crystal, case, functional, remark, Bader charge of the reacting Ga atom at the transition state [e]
adsorbate-free GaP(110), "etch step (*P)2(*PF)GaF → the surface without it + GaF(g) (GaF leaving; once the site has reacted with 1 F2), surface unit cell of 1.25 nm²", r2SCAN+rVV10, a structure isn't fully relaxed; it's only for a move to another site; its electronic state is in doubt; the saddle may be that of another motion, 0.99